{"compound": "m-hafnium oxide", "system": "Zr-on-Hf substitution next to a Sr-on-Hf substitution, charge -1, spin 1/2, about C1 symmetry, nucleus: Hf with 7 O at 2.04 to 2.21 Å, 3.09 Å from the atom with the most spin", "method": "r²SCAN on HSE06 geometries", "remark": "the isotropic part lacks core polarization", "¹⁷⁷Hf Fermi contact hyperfine interaction [MHz]": -7.20, "dipolar ¹⁷⁷Hf hyperfine coupling constant T (A∥ = a_iso + 2T) [MHz]": -0.33}
{"compound": "zircon-type hafnium silicate", "system": "Y-on-Hf substitution next to a N-on-O substitution, charge 0, spin 1, about Cs symmetry, nucleus: Hf with 7 O at 2.04 to 2.30 Å and 1 N at 2.23 Å, 2.23 Å from the atom with the most spin", "method": "PBEsol on HSE06 geometries", "remark": "the isotropic part lacks core polarization", "¹⁷⁷Hf Fermi contact hyperfine interaction [MHz]": -14.2, "dipolar ¹⁷⁷Hf hyperfine coupling constant T (A∥ = a_iso + 2T) [MHz]": -0.53}